Simulation summary

[hybrid DFT (HSE06)] wilhelmkleinite (As2Fe2H2O10Zn), (0 1 1) surface, terminated by 0.5 H (out of OH) over half a layer of O, half a layer of Zn, half a layer of O, OH0.5 (out of OH), FeO, H, O, O, As, O, O, O, Fe and O, from the bulk band edges: VBM depth below vacuum = 8.0 eV
[hybrid DFT (HSE06)] IGZO (P2/m), vacancy on the zinc sublattice adjacent to a vacancy on the zinc sublattice, an ordered alloy (remark: v_Zn–v_Zn(0) can rearrange into a lower defect; v_Zn–v_Zn can rearrange into a lower defect): total magnetisation (charge state 0) = 2 Bohr magnetons
[DFT (r2SCAN)] Cu3AsSe2S2 (C2), (101) surface, ending in Cu3AsSe2S2 over Cu3AsSe2S2: electron work function = 5.4 eV
[DFT (r2SCAN)] GaNiTb (Pnma), (1 0 0) surface, terminated by Ga over Ni: electron work function = 4.4 eV
[DFT (r2SCAN)] PdScZn (Cmcm), (1 3 0) surface, terminated by Pd over Sc: isotropic surface stress f (tensile positive) = 1.1 N/m
[r²SCAN+rVV10 with HSE06 band edges] CaYCuTeSe2 (Cmcm), F on Se's site: (+/0) donor level above the valence band = 1.42 eV, (+/0) donor level below the conduction band = 0.05 eV
[r²SCAN+rVV10] AsBa2BrSe3 (Pnma), self-localized electron: trapping energy = 0.08 eV, energy level below the conduction band minimum = 0.49 eV, distortion energy E_dist = 0.41 eV
[DFT (r2SCAN)] MnSe (P63mc), neutral Se vacancy, Se-rich: formation energy without structural relaxation = 4.83 eV, net magnetic moment change Δμ = 0.0 Bohr magnetons
[r²SCAN+U] La2CoMnO6 (R-3), (11-20) surface, ending in O over O and O: empty surface state depth below EC = 0.50 eV, isotropic surface stress f (tensile positive) = 1.4 N/m
[DFT (r2SCAN)] yttrium thiophosphate (I41/acd), (2 1 3) surface, terminated by S (out of PS) over 2 S (out of Y2S2), S, 2 S, 2 Y (out of Y2S2), P (out of PS) and P3S3: calculated band gap at the surface = 2.39 eV
[DFT (r2SCAN)] HgBeS2 (I-42d), (101) surface, ending in half a plane of S over Hg: outward displacement of the outermost S atoms relative to the slab centre = 0.08 Å
[r²SCAN with HSE06 band edges] monoclinic lanthanum tantalate (P21/c), substitutional fluorine on the oxygen site, site 4e at 0.16 -0.01 0.14 (remark: further charges may be stable): ZPL for capture of a valence-band hole (initial charge state 0) = 4.82 eV
[r²SCAN+rVV10] HfS0.222Se1.778 (P-3m1), random alloy: volume per atom = 25 Å^3/atom
[DFT (r2SCAN)] Heusler AlCo2V, (1 1 1) surface, terminated by half a layer of Al over Co: surface energy γ = 3.1 J/m2
[DFT (r2SCAN)] CuAu-ordered GaAs0.5P0.5 (P-4m2), neutral vacancy on the phosphorus sublattice, P-rich: formation energy without structural relaxation = 4.35 eV
[DFT (r2SCAN)] Ba2V2O7 (C2/m), (11-1) surface, ending in 2 O over V, from the bulk band edges: electron affinity χ = 3.4 eV
[DFT (r2SCAN)] Ge2Mn5 (Ibam), (0 1 0) surface, terminated by Mn over Ge: electron work function = 4.1 eV
[DFT (r2SCAN)] GaN2Ti3 (P63/mmc), isolated Si solute atom (remark: it replaces Ga; with a chemical potential of -0.75 eV for the replaced atom): heat of solution with respect to the pure elemental solute = -0.76 eV
[r²SCAN with HSE06 band edges] ordered Sn0.5Ge0.5O2 (I41md), substitutional holmium on the tin site (remark: further charges may be stable): 0–0 transition energy for electron capture starting from charge state 0 = 2.22 eV, reorganization energy for electron capture by the q = 0 defect = 1.09 eV, ⟨ħω⟩ (e⁻ capture, initial q = 0) = 55 meV, Huang–Rhys factor (lower bound) for electron capture in the 0 charge state = 19.8, classical barrier for electron capture by multiphonon emission at a center of charge 0 = 0.29 eV, peak emission energy Eem for electron capture at charge 0 (if radiative) = 1.13 eV
[DFT (r2SCAN)] FeAl (P4/mmm), dilute Zn solute (remark: it replaces Fe; with a chemical potential of -0.19 eV for the replaced atom): heat of solution with respect to the pure elemental solute = 0.25 eV
[r²SCAN+U] cubic perovskite BaFeO3: nearest-neighbour Fe–O distance = 1.98 Å, nearest-neighbour Ba–O distance = 2.80 Å
[hybrid DFT (HSE06)] 4H-silicon carbide (P63mc), substitutional aluminum on the silicon site adjacent to substitutional oxygen on the carbon site: pairing energy for Fermi energy at the valence band edge (positive if bound) = 1.66 eV, pairing energy for Fermi energy at mid-gap (positive if bound) = 1.82 eV, pairing energy for Fermi energy at the conduction band edge (positive if bound) = 0.75 eV, pairing energy for neutral pair from neutral constituents (positive if bound) = 3.48 eV
[hybrid DFT (HSE06)] monoclinic ZrO2 (P21/c), Mg on Zr's site next to N on O's site: total magnetisation (charge state +3) = 0 Bohr magnetons, total magnetisation (charge state +2) = 1 Bohr magnetons, total magnetisation (charge state +1) = 0 Bohr magnetons, total magnetisation (charge state 0) = 1 Bohr magnetons, total magnetisation (charge state -3) = 0 Bohr magnetons
[r²SCAN+U] CaFe3O12Ti4 (Im-3), interchange of one Fe atom and one Ti atom, charge: 0: swap energy ΔE_swap for two nearby atoms = 0.96 eV
[hybrid DFT (HSE06)] gallium antimonide, migration of the fluorine interstitial, -1 charge state: barrier to long-range migration in three dimensions = 0.67 eV
[r²SCAN with HSE06 band edges] CuGaOS (P21/c), S on O's site, in the growth that favours it most: midgap formation energy = 0.99 eV
[DFT (r2SCAN)] Ca3P14Si8 (P21/c): enthalpy of formation = -0.5 eV atom⁻¹
[DFT (r2SCAN)] gallium arsenide, substitutional indium on the gallium site adjacent to substitutional oxygen on the arsenic site: pairing energy for In_Ga⁰ + O_As⁺ ⇌ (In_Ga–O_As)⁺ (positive if bound) = 0.34 eV
[r²SCAN with HSE06 band edges] BaMgO7Te2 (Ama2), substitutional carbon on the oxygen site, site 4b at 0.25 0.49 0.96 (remark: further charges may be stable): ZPL for capture of a valence-band hole (initial charge state +3) = 1.91 eV, Franck–Condon shift for hole capture at charge +3 = 1.53 eV, mean phonon energy Eph for capture of a hole by the +3 charge state = 47 meV, lower bound to the Huang-Rhys S factor for hole capture at a centre in charge state +3 = 32.5, classical hole capture barrier (q = +3) = 0.02 eV
[hybrid DFT (HSE06)] monoclinic gallium(III) oxide, substitutional carbon on the oxygen site adjacent to substitutional magnesium on the gallium site: pairing energy for Fermi energy at the conduction band edge (positive if bound) = -1.41 eV, pairing energy for neutral pair from neutral constituents (positive if bound) = 1.52 eV
[DFT (r2SCAN)] LaCuIn (P-62m), neutral Cu vacancy, site 2d at 1/3 2/3 0.5, Cu-rich: formation energy without structural relaxation = 0.48 eV
[r²SCAN+U] KNiGa2(PO4)3·2H2O (C2/c), (001) surface, ending in O over half a plane of H and OH, from the bulk band edges: electron affinity χ = 3.3 eV